Simulation summary

1. GdRhAgIn3 [Pmma]: PBE+U net magnetic moment 1.21 μB per atom
2. MgCo2O3 [P3m1]: LDA+U (remark: not the ground state) net magnetic moment 1.00 μB per atom